r2SCAN+U run on SrMoF6 in R-3 finished: upper limit of the phonon spectrum = 655 cm^-1, highest long-wavelength LO phonon frequency ωLO = 655 cm^-1
DFT-r2SCAN run on alpha-Cu(IO3)2 finished: upper limit of the phonon spectrum = 817 cm^-1, highest long-wavelength LO phonon frequency ωLO = 817 cm^-1, mean phonon frequency = 335 cm^-1, Debye characteristic temperature from the first moment of the phonon spectrum = 643 K, width of the largest phonon bandgap = 170 cm^-1, zero-point vibrational energy = 62.3 meV atom⁻¹